First-principles data

## intermetallic Mg12Pt8Zn5 (R3m)
r²SCAN results
computed band gap E_g: 0.00 eV

## Sc3Pb2N2 (scandium lead nitride) (P-3m1)
r2SCAN+rVV10 results
calculated density: 7.85 g/cm³
cohesive energy (E_coh): 5.42 eV atom⁻¹
total DOS at the Fermi energy: 0.215 per eV per atom

## intermetallic TaBe2 (Fd-3m), (100) surface
r²SCAN results
E_vac − E_F: 3.83 eV

## Nd16C2O23 (P1)
r²SCAN results
shear modulus: 48 GPa
Young's modulus: 128 GPa

## YTiNb2S6 (P6322)
r²SCAN results
computed band gap E_g: 0.00 eV

## RaAgAuGeS4 (C2)
r²SCAN results
optical dielectric constant calculated with r2SCAN: 5.71

## NaGeSi2As3 (C2/m)
HSE results
computed band gap E_g: 1.51 eV

## intermetallic TiHgGa2 (P4/mmm), (110) surface
r²SCAN results
surface formation energy: 0.89 J/m²

## intermetallic Th2Ni3 (Cmcm), N interstitial defect
r²SCAN results
Δμ_tot of the cell upon incorporation of a single N atom: 0.00 μB

## Ba2Sr2Ca2H7Cl4F (Pmm2)
r²SCAN results
formation energy: -1.71 eV atom⁻¹

## scheelite-type zirconium germanate
G0W0 with spin-orbit coupling results
computed band gap E_g: 6.33 eV

## LiBiS2 (lithium bismuth sulfide) (Fd-3m)
a fit to the RPA's screening (on r2SCAN's bands) results
screening parameter: 1.22 Å⁻¹